DFT results

Within DFT-HSE06, Pb2ZrNbO6 (R3m) is found to have a volume of 13.9 Å3/atom.
Within PET-OMAD-S (machine-learned potential), GaIn₂N₃ (No. 156) is found to have a volume of 14.1 Å3/atom.
Zr₂Hf₂N₃ (No. 139) was studied in optPBE-vdW, where its electronic density of states near the Fermi level (within about 0.2 eV) equals 0.478 states/eV per atom.
Within r2SCAN+D4, BiAu₂K₃CsSb (No. 6) (remark: doubtful) is found to have a static dielectric constant κ of 12.5.